| Compound | Symmetry | Case | Method | Remark | Fermi-contact hyperfine coupling a for silicon-29 [MHz] | ²⁹Si anisotropic hyperfine parameter b (with A∥ = a + 2b) [MHz] |
|---|---|---|---|---|---|---|
| 4H-SiC | - | vacancy–vacancy defect pair (v_C–v_Si), 4H polytype, charge 0, spin 1, on the hexagonal site of Si and the quasi-cubic site of C, about Cs symmetry, nucleus: Si with 4 C at 1.83 to 1.91 Å, 1.83 Å from the atom with the most spin, mean of 2 alike, the 3rd highest in isotropic coupling's size of 3 such | DD-PBE0 on HSE06 geometries | the ground state is unsure; the isotropic part lacks core polarization | 8.09 | -0.55 |
| diamond cubic Si | Fd-3m | interstitial Ti, charge +1, spin 3/2, about Td symmetry, nucleus: Si with 4 Si at 2.36 Å, 6.1 Å from the atom with the most spin, mean of 24 alike | r²SCAN on HSE06 geometries | the isotropic part lacks core polarization | -2.01 | -0.24 |